First-principles data

Rh₂Sr₃S₇ [I4/mmm, #139] | PBEsol | ΔHf: -1.13 eV/atom